trigonal ordered Mg0.5Zn0.5S(11-20) surface (P3m1, No. 156) | r²SCAN | E_vac − E_VBM: 6.42 eV
tetragonal silicon dicarbide (SiC2) (P43212, No. 96) | r2SCANh | calculated E_gap: 2.94 eV
AuInAl (R-3m) | r²SCAN | G: 33 GPa | tensile modulus: 89 GPa
NaGa3(SeO4)2F6 (R-3m) | G0W0 with spin-orbit coupling | calculated E_gap: 7.34 eV
tetragonal BaAu2O4 (I41/a, No. 88), start: r²SCAN | GW (G₀W₀@r2SCAN) | calculated E_gap: 3.15 eV
monoclinic Na4ZnO3 (Cc, No. 9) | r²SCAN (remark: without LO-TO splitting) | maximum zone-center phonon frequency (no LO-TO splitting): 555 cm⁻¹
orthorhombic Ba2GeTe (Cmcm, No. 63) | r2SCAN+rVV10, from the optical spectrum | intraband plasma energy ħω_p: 1.51 eV
monoclinic lanthanum orthotantalate (LaTaO4) (P21/c, No. 14) | r²SCAN | ΔHf: -3.52 eV atom⁻¹
cubic MgNi3O4 (Pm-3m, No. 221) | r²SCAN | ΔHf: -1.64 eV atom⁻¹
trigonal Cr16O25 (P-3, No. 147) | r2SCAN+U | atomic volume: 10.7 A^3/atom
Pb2Sb2O7 (Ima2), temperature: 300 | HSE | phonon thermal conductivity in the direction of highest conductivity at 300 K from HSE06 Boltzmann transport calculations: 2.02 W m-1 K-1 | direction-averaged LTC in the isotopically pure limit at 300 K (phonon BTE at the HSE06 level): 1.75 W m-1 K-1 | HSE06-BTE ratio of four-phonon to total scattering for heat-conducting modes at T = 300 K: 17.3 % | HSE06 BTE mean free path Λ50 at 50% thermal conductivity accumulation at 300 K: 3.2 nm | κ_lat (a axis, 300 K, HSE06 BTE): 2.02 W m-1 K-1 | κ_lat along the b axis at 300 K from the phonon Boltzmann equation in HSE06: 1.57 W m-1 K-1
hexagonal zinc monoxide (ZnO) (P63mc, No. 186) | HSE | phonon thermal conductivity in the direction of highest conductivity at 300 K from HSE06 Boltzmann transport calculations: 42.86 W m-1 K-1